Simulation summary

When FeNbO4 (Cmmm) is calculated with r2SCAN+SOC (remark: not the ground state), the net magnetization is 0.83 Bohr magnetons per atom.
We ran HSE06 on CoLi3O4 (Cmmm, #65) (remark: not the ground state) and found that its net magnetization is 0.25 Bohr magnetons per atom.